Simulation summary

Task: estimate the RPBE result for a (001)-oriented BaPtIn surface in #129.
Answer: RPBE ΔE_ads(*N) 0.68 eV

Q: What does RPBE give for a (001)-oriented TbIr2Si2 surface in #139?
A: The RPBE ΔE_ads(*N) is -1.13 eV, the RPBE ΔE_ads(*O) is -1.65 eV and the ΔE_N* − ΔE_O* (RPBE) is 0.51 eV.